First-principles data

lithium metasilicate (Li2SiO3) (Cmc2_1, orthorhombic) by r2SCAN meta-GGA → hole mass (along c) 2.2 m_e, hole mass (along a) 2.7 m_e, hole mass (along b) 3.7 m_e
BaBiO(BO3) (C2/m, monoclinic) by r2SCAN meta-GGA → hole mass (along b) 2.3 m_e, hole mass (at 27° from [10−1]) 5.5 m_e, hole mass (at 10° from [101]) 46 m_e
Y2SiO4S (Pbcm) by r2SCAN meta-GGA → hole mass (along b) 0.31 m_e, hole mass (along c) 6.5 m_e
CsAlThS4 (P21/m) by r²SCAN+rVV10 → hole mass (along b) 0.29 m_e, hole mass (along a) 3.0 m_e
BaSrPH (Amm2, orthorhombic) by r²SCAN+rVV10 → hole mass (along b) 0.30 m_e, hole mass (along a) 1.1 m_e, hole mass (along c) 1.2 m_e
SrPb2SnBr8 (P2/m, monoclinic) by r²SCAN+rVV10 → hole mass (at 12° from [101]) 0.67 m_e, hole mass (along b) 0.74 m_e, hole mass (at 14° from [10−1]) 2.3 m_e
Cs2BaPu3O12 (P-1, triclinic) by r2SCAN meta-GGA → hole mass (at 11° from [1−10]) 7.9 m_e, hole mass (at 16° from [11−1]) 30 m_e
GaRhTaO6 (P4_2nm, tetragonal) by r2SCAN meta-GGA → hole mass (in the ab plane) 2.5 m_e, hole mass (along c) 6.0 m_e
K2Sc2PuS6 (C2/m, monoclinic) by r²SCAN+rVV10 → hole mass (along b) 0.77 m_e, hole mass (along a) 1.1 m_e, hole mass (normal to the ab plane) 19 m_e
K2MgSiTe4 (I-42m) by r²SCAN+rVV10 → hole mass (in the ab plane) 0.72 m_e, hole mass (along c) 1.7 m_e
C10H9Cl2N3Zn (P-1) by r²SCAN+rVV10 → hole mass (at 16° from [1−10]) 4.5 m_e, hole mass (at 21° from a) 7.5 m_e, hole mass (at 2° from the normal to the ab plane) 44 m_e
SrMg14MnO16 (Pmmm, orthorhombic) by r²SCAN+U → hole mass (along a) 2.8 m_e, hole mass (along b) 46 m_e